Calculated properties

At the HSE06 level, the (11-20) surface of RuCo2Ni (space group P-6m2) (7.7 Å film) (remark: doubtful: the run may have ended in a false, metastable or unconverged electronic or spin state) shows a work function of 4.01 eV.